DFT results

When Cs3CrO4F in I4/mcm is calculated with DFT (r2SCAN), the energy cost of O2 loss is 5.88 eV per molecule and the first-stage gravimetric O2 release capacity is 2.5 %.
When K2CaPbO4 in C2/m is calculated with DFT (r2SCAN), the energy cost of O2 loss is 2.95 eV per molecule and the first-stage gravimetric O2 release capacity is 4.1 %.